DFT results

Task: estimate the DFT (PBEsol) result for Ge-site Ir in zinc-blende Ge₀.₅Si₀.₅ (F4̄3m) (ordered cell, neutral defect with 1 unpaired spin) (remark: from a small supercell, whose images affect the defect strongly).
Answer: dNN(Ir–Si) 2.29 Å, k_stretch(Ir–Si) for the nearest Si 11.8 eV/Å², distance from Ir to each of its 2nd to 4th closest Si neighbours 2.30 Å and k_stretch(Ir–Si) for the 2nd–4th closest Si atoms to Ir 10.7 eV/Å²